SnAg2SrSeS3 (P1) / r2SCAN+rVV10 / nearest neighbours (Sn–S) 2.40 Å / nearest neighbours (Ag–S) 2.46 Å / nearest neighbours (Sn–Se) 2.52 Å / nearest neighbours (Sr–S) 3.19 Å
TiLaTeO6 (P-31c) / r2SCAN / volume 13.9 Å³/atom
AlGaZnTi (Pmmm) / r2SCAN / states at the Fermi level per eV per atom of its element (Ti 3d) 0.76 / states at the Fermi level per eV per atom of its element (Zn 3d) 0.011 / states at the Fermi level per eV per atom of its element (Ga 4s) 0.009 / states at the Fermi level per eV per atom of its element (Ga 4p) 0.12 / states at the Fermi level per eV per atom of its element (Al 3p) 0.11
Ga5PtBa2 (Cmcm) / r2SCAN / volume 23.9 Å³/atom